Q: What does r²SCAN+rVV10 give for the reaction N-H* + Cu(hfac)2 → N-Cu(hfac)* + Hhfac (first ligand exchange) on β-Si3N4 (0001) surface with NH2 and NH densities of 6.0 and 6.0 nm⁻², respectively (surface cell area 1.50 nm²)?
A: The d_Cu-N (new bond, final state) is 1.79 Å.